First-principles data

| Crystal | Symmetry | Functional | Absorption of a small sphere in water (400 to 700 nm) [μm²/μm³] | Absorption of a small sphere in water (700 to 1350 nm) [μm²/μm³] |
|---|---|---|---|---|
| rhombohedral ordered Rh2As0.8P0.2 | R-3m | DFT-r2SCAN | 18 | 7.8 |
| monoclinic molybdenum ditelluride | C2/m | r2SCAN+rVV10 | 6.7 | 3.1 |
| CaCu3Ir4O12 | Im-3 | DFT-r2SCAN | 12 | 13 |
| hexagonal Al3Zn2NiHf3 | P-62m | DFT-r2SCAN | 13 | 3.9 |
| tetragonal Bi9La2Sr | P4/mmm | r2SCAN+rVV10 | 14 | 3.4 |
| tetragonal Cu2BaSbAs | P4/nmm | DFT-r2SCAN | 14 | 12 |
| orthorhombic NbTi2C3 | Pnma | DFT-r2SCAN | 8.4 | 10 |
| orthorhombic ZnSc2S | Cmcm | DFT-r2SCAN | 32 | 6.8 |
| tetragonal AuPdSb | I4mm | DFT-r2SCAN | 15 | 5.0 |
| BiNiTe | Pmn21 | DFT-r2SCAN | 13 | 4.3 |
| tetragonal InPt2Hf2 | P4/mbm | DFT-r2SCAN | 15 | 4.0 |
| rhombohedral AuPd2Rh | R-3m | DFT-r2SCAN | 13 | 3.1 |
| tetragonal Pt2HfCa | P4/mmm | DFT-r2SCAN | 29 | 5.4 |
| rhombohedral BiMg2Se | R-3m | DFT-r2SCAN | 24 | 8.5 |
| tetragonal NiZrSiP | P4/nmm | DFT-r2SCAN | 14 | 4.8 |
| CoRh2Zn | Fm-3m | DFT-r2SCAN | 13 | 3.2 |
| tetragonal NiLaAsO | P4/nmm | DFT-r2SCAN | 16 | 11 |
| BaCu5In | I-4m2 | DFT-r2SCAN | 21 | 4.4 |
| Pd4Pt4Al | I4/mmm | DFT-r2SCAN | 15 | 2.6 |
| orthorhombic Pd2ScGe | Cmcm | DFT-r2SCAN | 15 | 5.9 |
| orthorhombic PdRh2Mg5 | Pbam | DFT-r2SCAN | 19 | 6.6 |
| orthorhombic Ag4La3Si4 | Immm | DFT-r2SCAN | 12 | 4.7 |
| tetragonal Ag2YLa | P4/mmm | DFT-r2SCAN | 28 | 7.2 |
| orthorhombic ordered YIn2.5Ga0.5 | Pbam | DFT-r2SCAN | 12 | 3.5 |
| orthorhombic BiBaSb | Cmcm | r2SCAN+rVV10 | 25 | 6.5 |
| rhombohedral AlZn16Ca2 | R3m | DFT-r2SCAN | 8.5 | 3.6 |
| 312 MAX phase SnZr3C2 | - | DFT-r2SCAN | 15 | 5.5 |
| Mg2ZrNi | P4mm | DFT-r2SCAN | 14 | 6.6 |
| monoclinic BiMg3N | C2/m | DFT-r2SCAN | 22 | 4.8 |
| rhombohedral tin sesquiselenide | R-3c | r2SCAN+rVV10 | 12 | 8.5 |
| RhCu6Au | P4/mmm | DFT-r2SCAN | 18 | 4.0 |
| tetragonal GaPtRhBa2 | P4/nmm | DFT-r2SCAN | 18 | 8.6 |